[DFT-PBEsol] ZrFeRhGa [F-43m], -0.75% biaxial strain in the (001) plane: average DOS within approximately ±0.2 eV of the Fermi level = 0.160 states/eV per atom, avg. Fermi velocity vF = 2.869 10⁵ m/s, energy relative to the unstrained structure = 1.641 meV atom⁻¹, mean biaxial stress (tension positive) = -2.443 GPa